[BLYP] cubic RhIr7 (space group Fm-3m): Hill-averaged Poisson ratio = 0.247, longitudinal wave velocity of the polycrystalline aggregate = 5.105 km s⁻¹, v_t (polycrystal) = 2.959 km s⁻¹, Debye temperature (elastic) = 393.9 K
[TM] AuNiSn4 (space group P4/mmm): V/N = 22.0 A^3/atom